{"formula": "HfVO4", "sg": "R-3m", "xc": "PBEsol", "a [Å]": 3.465, "c-axis lattice parameter [Å]": 16.64, "ρ [g cm⁻³]": 8.447, "average nearest-neighbor distance ⟨dNN⟩ [Å]": 2.060}
{"formula": "ordered Ge1.5Si0.5C", "sg": "P3m1, trigonal", "case": "at a pressure of 1 GPa", "xc": "r2SCAN+rVV10", "a [Å]": 3.036, "c-axis lattice parameter [Å]": 11.35, "ρ [g cm⁻³]": 4.947, "average nearest-neighbor distance ⟨dNN⟩ [Å]": 1.972, "d_min(Ge–first shell) [Å]": 1.970, "distance from germanium to the furthest atom in its first coordination sphere [Å]": 2.509}
{"formula": "ordered In0.4Ga0.6As", "sg": "R3m, rhombohedral", "case": "(0001) in-plane biaxial strain of +1.5%", "xc": "PBEsol", "a [Å]": 4.185, "c-axis lattice parameter [Å]": 50.25, "ρ [g cm⁻³]": 5.317, "average nearest-neighbor distance ⟨dNN⟩ [Å]": 2.495, "d_min(In–first shell) [Å]": 2.596, "distance from indium to the furthest atom in its first coordination sphere [Å]": 2.634}
{"formula": "Pb3Ti2SnO9", "sg": "Pm", "case": "+1.5% biaxial strain in the (001) plane", "xc": "r2SCAN", "a [Å]": 5.827, "b lattice parameter [Å]": 4.033, "c-axis lattice parameter [Å]": 8.849, "ρ [g cm⁻³]": 8.137, "average nearest-neighbor distance ⟨dNN⟩ [Å]": 2.033, "d_min(Ti–first shell) [Å]": 1.780}